First-principles data

With vdW-DF, we obtain for D1a WNi4(110) surface (8.0 Å thick film) a density of states within about 0.2 eV of the Fermi level of 1.138 states/eV per atom.